Simulation summary

We ran HISS on interstitial C near the interface of nitrided SiO2 on the polar faces of 4H-SiC (2.2 Å into the amorphous SiO2 from interface 2, the C face, (000-1), of 4H-SiC against nitrided SiO2, bonded to 1 O + 1 Si at charge +2, bonded to 1 O + 2 Si at charge -2) (remark: one site in one model; includes a wider rearrangement of the stack; not converged with the cell's size; the same calculation in HSE06 missed its lab check) and found that its effective correlation energy U (charge +1) is -1.22 eV.